{"formula": "P6/mmm BaAg₅(112̄1) on top of Pna2₁ ZnGeN₂(010)", "xc": "r²SCAN+rVV10 with HSE06 band edges", "remark": "this method failed a lab check: a barrier's change between two metals on one substrate", "electron barrier [eV]": 1.50, "hole barrier [eV]": 1.76}
{"formula": "Fm3̄m Th(111) on top of Pnnm Pd₂B(110)", "xc": "r²SCAN+rVV10", "work of separation [J/m²]": 3.00, "shortest distance across [Å]": 2.89, "contact potential [eV]": -0.66}